PET-OMat-S+D3(BJ) (machine-learned potential) run on Mg2CdHg4S7 in R3m, no. 160 (remark: without LO-TO splitting) finished: ω_max(Γ) = 365 cm-1